DFT results

[AM05] GaBNP (R3m), (11-20) surface, 9.6 Å film (remark: doubtful: it includes the strain energy of another functional's geometry): surface energy σ = 1.30 J/m²